First-principles data

Crystal	System	Theory	Remark	Quadrupole coupling C_Q of ¹⁷O [MHz]
amorphous InGaZnO4 (cooled at 270 K/ps)	O atom (bonded to 3 Ga; 2.19 Å from the defect) at an O vacancy holding two H (charge +2; as one H on metal and a hydroxyl; the missing O was bonded to 2 In and 2 Ga; nearest metals Ga at 1.8 Å, In at 2.0 Å, Ga at 2.4 Å, In at 2.6 Å and In at 3.7 Å)	HSE06 on r²SCAN geometries	such values missed their lab check; a learned potential made the glass	5.94